With r2SCAN+rVV10, we obtain for Ra3Ge2Si2Se in I4cm, tetragonal an energy of formation of -0.93 eV/atom.
With r2SCAN, we obtain for BaCaCo2Si2 in Pmma, orthorhombic an energy of formation of -0.43 eV/atom.